Mg2ScPd intermetallic in No. 216
functional: r2SCAN meta-GGA
E_form: -0.41 eV atom⁻¹

magnesium cadmium mercury sulfide MgCdHg3S5 in No. 160
functional: rSCAN
remark: doubtful: it includes the strain energy of another functional's geometry
E_form: -0.61 eV atom⁻¹

indium gallium telluride InGaTe3 in No. 36
functional: rVV10
E_form: -0.24 eV atom⁻¹

Pt5Sn intermetallic in No. 12
functional: DFT (PBEsol)
E_form: -0.22 eV atom⁻¹